Calculated properties

According to r2SCAN, LuAgSi (#189) has an occupation n_5d per Lu atom of 2.3, an occupied Lu 5d band center relative to the Fermi level of -2.99 eV, an occupation n_4f per Lu atom of 14, an occupied Lu 4f band center relative to the Fermi level of -5.13 eV, an occupation n_4d per Ag atom of 9.7 and an occupied Ag 4d band center relative to the Fermi level of -5.63 eV.